When an O atom (bonded to 1 In and 2 Ga at 1.81 to 2.04 Å) in amorphous In-Ga-Zn-O (In:Ga:Zn = 1:4:1) (melt-quench model no. 5, without defects) is calculated with LAK on r2SCAN geometries (remark: such values missed their lab check; a learned potential made the glass), the ¹⁷O QCC (C_Q) is 4.05 MHz.

We ran r2SCAN on Ni substituting for Ir at the Σ3 (111)[1-10] symmetric tilt grain boundary in CsCl-type IrAl (substituting on the most compressed Ir site, one solute atom per 0.62 nm²) (remark: not checked against measurements) and found that its segregation energy E_seg (zero: solute substituting in bulk IrAl, negative: bound) is 0.19 eV.

We ran r2SCAN on HSE06 geometries on Y_Ti in rutile titania (P4_2/mnm, no. 136) (charge 0, spin 1/2, about C1 symmetry, nucleus: O with 3 Ti at 2.11 to 2.17 Å, with the most spin) and found that its ¹⁷O NQCC is -12.2 MHz and its spin-up minus spin-down electron count in the atom's Voronoi cell is 0.792 electrons.

We ran rev-vdW-DF2//r2SCAN+rVV10 on the removal of one surface atom as ZrO2(g) on initially bare (100) surface of ZrN after replacing 4.8 N per nm² with 2 O each (cell area 0.84 nm²) (remark: not checked against measurements; a rebuilt layer, which a real surface needn't reach; an upper bound) and found that its ΔE_rem (minimum over sites found, any ligands supplied by the surface) is 7.24 eV.

When interstitial Te in zinc-blende CdTe (F-43m) (charge 0, atom: Cd with 5 Te at 2.80 to 3.56 Å, 2.9 Å from the defect) is calculated with PBEsol ΔSCF on r2SCAN geometries (remark: such values missed their lab check, which had only other elements), the Cd 3d BE shift vs. pristine crystal is -0.10 eV.

When (111) cleavage through a layer of substitutional V on Rh sites in cubic rhodium metal (Fm-3m, no. 225) (Γ_V = 4.0 nm⁻² (1 per 4 primitive 2D cells), cell charge q = 0, cleaved between atomic planes spaced by 2.19 Å) is calculated with r2SCAN (remark: not checked against measurements; r2SCAN probably overstates the clean faces' magnetism), the relaxed work of separation W_sep (both surfaces combined) is 4.81 J/m^2.

When the decomposition of chemisorbed or physisorbed Hf(NH3)Cl to surface-bound Hf(NH2)Cl and H on Hf/N-terminated HfN(100) is calculated with optB88-vdW//rev-vdW-DF2 (remark: this method puts whole depositions too far uphill), the surface reaction energy ΔE, each adsorbate in its own cell is -1.96 eV.

We ran PBEsol on the band of the Hf-F stretch of F bonded to Hf and Mo (one mode per cell) at the reacting site after the step O-MoF5* + H2O → O-MoF4(OH)* + HF (earlier: MoF6 binds at O-H and loses F as HF) on hydroxylated monoclinic HfO2(-111), with 2.3 terminal OH and 2.3 bridging OH per nm² (1.3 nm² cell) (remark: not checked against measurements; other bonds also changed, which the equation doesn't show; the product may have lower forms; less sure, as it couples to atoms that were held; rough, from few k-points) and found that its sum of the two in-plane components of the infrared intensity per cell is 14 km/mol.

When an O atom (bonded to 4 Zn; 2.82 Å from the defect) at an O vacancy (charge 0; the missing O was bonded to 1 Ga and 2 Zn; nearest metals Zn at 1.6 Å, Zn at 1.6 Å, Ga at 1.6 Å, Zn at 3.2 Å and Zn at 3.4 Å) in amorphous Ga-Zn oxide (Ga:Zn = 1:5) is calculated with r2SCAN (remark: such values missed their lab check; a learned potential made the glass), the ¹⁷O QCC (C_Q) is 2.18 MHz and the EFG tensor asymmetry is 0.85.

When an ordered monolayer of the thiol C4H10S (R-SH → RS* + ½ H2, R = butyl) on bare Ti(0001) (4.49 molecules per nm², 1 per cell) is calculated with rev-vdW-DF2 (remark: not checked against measurements; r2SCAN+rVV10's magnetism here may be an artefact), the substrate workfunction (WF) before SAM deposition is 4.58 eV.

When Na-substituted perovskite KTaO3 (2 Na on K sites per 8 formula units) (P4/mmm, one SQS, σ_ij = 0) is calculated with r2SCAN+rVV10 (remark: not checked against measurements; its symmetry isn't settled), the effective number of nearest neighbors around K is 12.0, the greatest distance of any K atom from its ideal site is 0.00 Å, the mean tantalum–ligand distance is 1.985 Å, the minimum bond length around Ta is 1.977 Å, the effective number of nearest neighbors around Ta is 6 and the greatest distance of any Ta atom from its ideal site is 0.01 Å.

When the reaction Mo(C6H6)2* → Mo(cyclo[CCHCHCHCHCH])(C6H6)* + H* on Mo/Si-terminated tetragonal MoSi2(110) is calculated with RPBE//rev-vdW-DF2 (remark: the reactant is unbound in this method, so this means little), the transition-state energy relative to the adsorbed reactant is 0.61 eV.

We ran B3LYP-D4/C-PCM on the aqueous cleavage of the Ge-Se bond of GeH2(OH)-SeGeH3 (a cluster model of GeSe) by HBr (3 further explicit waters, etchant at 1 mol/L, its parts already together, direct path with no adduct) (remark: this method missed its lab check; the vibrations don't confirm a saddle) and found that its ΔG at 25 °C from the lower to the upper of the two points defining the ωB97M-V barrier is 74.2 kJ mol⁻¹.

When tetragonal niobium trialuminide (I4/mmm, no. 139) (D0₂₂, ideal tension in [111], relaxed transverse and shear stresses) is calculated with r2SCAN (remark: not checked against measurements; approximate; only a few wavevectors were tested), the critical true stress σ_c (phonon instability occurs first) is 22.7 GPa and the critical engineering tensile strain ε_c for the first lattice instability is 14.3 %.

We ran HSE06 on Eu-doped m-ZrO2 (P21/c), 12.5 cat% Eu, with 3.12% compensating O vacancies (no applied stress, one SQS realization with cell contents Zr28Eu4O62) (remark: not checked against measurements) and found that its tr(ε_∞)/3 is 4.39.

We ran r2SCAN with semicore states on an In atom (bonded to 6 O at 2.09 to 2.39 Å) in amorphous In-Ga-Zn-O (In:Ga:Zn = 2:1:3) (melt-quench model no. 3, without defects) (remark: such values missed their lab check, which had only other elements; a learned potential made the glass) and found that its C_Q(¹¹⁵In) is -215 MHz.